| compound | functional | E − E_fluorite [meV/atom] |
|---|---|---|
| monoclinic HfO2 | r2SCAN meta-GGA | -83.70 |